Calculated properties

1. 2H-molybdenum diselenide, molybdenum-site cobalt: HSE06 (remark: less sure for a partly filled d or f shell; a charge may not be stable; this method missed its lab check) (+/0) CTL above the VBM 0.03 eV, (+/0) CTL below the CBM 1.38 eV
2. zinc-blende aluminum phosphide (F-43m, no. 216), aluminum-site lead: DD-RSH-CAM (remark: spin-orbit coupling matters here, and is left out; a lower state may be missing; this method missed its lab check) (+/0) CTL above the VBM 2.11 eV, (+/0) CTL below the CBM 0.38 eV
3. W atom dissolved interstitially in amorphous Ta3N5, averaged over cells with only the lowest-energy site of each counted: r2SCAN (remark: not checked against measurements; a learned potential made the glass; charge or spin leaves the guest in some cells; an electronic state is unsure; a charge between them is left out, as it didn't stay on the guest) (6+/4+) CTL above the VBM 1.25 eV
4. gallium nitride, vacancy on the gallium sublattice complexed with gallium-site calcium, μ_tot(q = +1) = 1 μB, μ_tot(q = 0) = 0 μB: r2SCAN (remark: the same atoms are lower as another defect; this method missed its lab check) (+/0) CTL above the VBM 0.46 eV, (+/0) CTL below the CBM 1.91 eV
5. β-silicon nitride (P63/m, no. 176), vacancy on the nitrogen sublattice complexed with nitrogen-site carbon, 3-fold Si-coordinated N site (mean distance 1.74 Å) and 3-fold Si-coordinated N site (mean distance 1.74 Å), total magnetic moment 0 μB for q = -2 and 1 μB for q = -3: r2SCAN (remark: the pair isn't bound at some charges; this method missed its lab check) (2-/3-) CTL above the VBM 4.87 eV, (2-/3-) CTL below the CBM 0.11 eV
6. baddeleyite-type hafnia, hydrogen interstitial complexed with oxygen-site sulfur, minimum-energy configuration at every charge state: DD-r²SCAN (remark: not checked against measurements) (+/-) CTL above the VBM 4.52 eV, pressure coefficient of the (+1/-1) transition level relative to the valence band maximum 12 meV/GPa, ∂(E_CBM − ε(+1/-1))/∂P -4 meV/GPa
7. α-aluminum oxide (R-3c, no. 167), aluminum-site lanthanum, minimum-energy configuration at every charge state: HSEsol (remark: not checked against measurements) (+/0) CTL above the VBM 0.76 eV, pressure coefficient of the (+1/0) transition level relative to the valence band maximum -3 meV/GPa, ∂(E_CBM − ε(+1/0))/∂P 52 meV/GPa
8. adatom of vanadium on free-standing monolayer 2H-MoS2: r²SCAN+rVV10 (remark: such values missed their lab check) (2+/+) CTL above the VBM -0.24 eV, (2+/+) CTL below the CBM 2.00 eV, vacuum-aligned ε(+2/+1) -6.40 eV, (+/0) CTL above the VBM 0.90 eV, (+/0) CTL below the CBM 0.87 eV, vacuum-aligned ε(+1/0) -5.26 eV
9. orthorhombic Sb2Se3 (Pnma), interstitial Pd: HSE06 (remark: a lower state may be missing; less sure for a partly filled d or f shell; this method missed its lab check) (2+/0) CTL above the VBM 0.64 eV, (2+/0) CTL below the CBM 0.80 eV, (0/2-) CTL above the VBM 1.04 eV, (0/2-) CTL below the CBM 0.40 eV
10. zinc-blende CdTe (F-43m), Ir on Cd's site: G0W0@r²SCAN + r²SCAN+rVV10 relaxation energies (remark: spin-orbit coupling matters here, and is left out; less sure for a partly filled d or f shell; a charge may not be stable; a doubtful quasiparticle; not converged with the cell's size; not checked against measurements) (2+/+) CTL above the VBM 0.40 eV
11. beta-gallium(III) oxide (C2/m, no. 12), oxygen-site sulfur, O site with 3 Ga ligands, mean bond length 1.91 Å, net spin moment 1 μB when the charge is +3 and 0 μB when it is +2: HISS (remark: one charge is never the lowest (negative U); this method missed its lab check) (3+/2+) CTL above the VBM 1.09 eV, (3+/2+) CTL below the CBM 4.30 eV
12. YAG (Y3Al5O12) (Ia-3d), interstitial Au: G0W0@r²SCAN + r²SCAN relaxation energies (remark: a lower state may be missing; spin-orbit coupling matters here, and is left out; less sure for a partly filled d or f shell; an unsure finite-size correction; the host's gap may be too narrow; not converged with the cell's size; not checked against measurements) (3+/+) CTL above the VBM 1.82 eV
13. silicon, cadmium at a substitutional site, μ_tot(q = +1) = 3 μB, μ_tot(q = 0) = 2 μB: HISS (remark: the spin is unsure; this method missed its lab check) (+/0) CTL above the VBM 0.32 eV, (+/0) CTL below the CBM 1.10 eV
14. C (Fd-3m), Pd on C's site, net spin 0 μB at charge +2 and 1 μB at charge +1: HSE06 (2+/+) CTL above the VBM 0.95 eV, (2+/+) CTL below the CBM 4.34 eV
15. ferroelectric strontium bismuth tantalate, strontium-site iridium: G0W0@r²SCAN + r²SCAN relaxation energies (remark: spin-orbit coupling matters here, and is left out; less sure for a partly filled d or f shell; the host's gap is unsure; not converged with the cell's size; not checked against measurements) (3+/2+) CTL above the VBM 1.08 eV, (2+/+) CTL above the VBM 1.53 eV, (+/-) CTL above the VBM 2.71 eV
16. zinc-blende GeSi, silicon-site niobium: HSE06 (remark: less sure for a partly filled d or f shell) (0/-) CTL above the VBM 0.44 eV
17. MgZn7Se8 (F-43m, no. 216), magnesium-site boron, chemically ordered alloy: HSE06 + a hydrogenic model with r²SCAN's band mass (remark: the host's gap may be too narrow; this method missed its lab check) (+/0) CTL above the VBM 2.47 eV, (+/0) CTL below the CBM 0.02 eV
18. Ni atom dissolved interstitially in amorphous GeS2, averaged over cells with only the lowest-energy site of each counted: HSE06 on r²SCAN geometries (remark: not checked against measurements; a learned potential made the glass; the guest binds to a flaw of the glass in some cells) (2+/+) CTL above the VBM 0.14 eV, (+/0) CTL above the VBM 0.54 eV, (0/-) CTL above the VBM 1.49 eV
19. zeta-niobium(V) oxide, niobium-site barium: r²SCAN with HSE06 band edges (remark: the host's gap is unsure; the carriers probably lie mostly on the host's atoms) (-/3-) CTL above the VBM 2.09 eV, (-/3-) CTL below the CBM 1.97 eV
20. aluminum nitride, aluminum-site osmium, μ_tot(q = +1) = 0 μB, μ_tot(q = 0) = 1 μB: HISS (remark: this method missed its lab check) (+/0) CTL above the VBM 3.58 eV, (+/0) CTL below the CBM 3.03 eV
21. monoclinic ZrO2 (P21/c), N on O's site, on the O site with 3 Zr neighbours at a mean 2.09 Å, net spin 0 μB at charge +3 and 1 μB at charge +2, in a metastable form at charge +2: HSE06 (remark: one charge is never the lowest (negative U); the spin is unsure) (3+/2+) CTL above the VBM 1.64 eV, (3+/2+) CTL below the CBM 3.65 eV
22. InGaZnO4 (P2/m), Mg on Zn's site next to a vacancy of In, with its cations ordered, on the In site with 6 O neighbours at a mean 2.19 Å, net spin 2 μB at charge -1 and 1 μB at charge -2: r2SCAN (remark: the same atoms are lower as another defect; this method missed its lab check) (-/2-) CTL above the VBM 0.43 eV, (-/2-) CTL below the CBM 1.36 eV
23. BiSbTe3 (P2/m, no. 10), phosphorus interstitial, chemically ordered alloy: r²SCAN+rVV10 with HSE06 band edges (remark: an unsure finite-size correction; a lower state may be missing; spin-orbit coupling matters here, and is left out; a charge may not be stable; this method missed its lab check) (3+/-) CTL above the VBM 0.26 eV, (3+/-) CTL below the CBM 0.35 eV
24. Re-for-Sn substitution in a freestanding 1T-phase SnS2 monolayer: dielectric-dependent range-separated hybrid r²SCAN (remark: a charge is only barely stable; such values missed their lab check) (-/2-) CTL above the VBM 3.49 eV, (-/2-) CTL below the CBM 0.09 eV, vacuum-aligned ε(-1/-2) -4.54 eV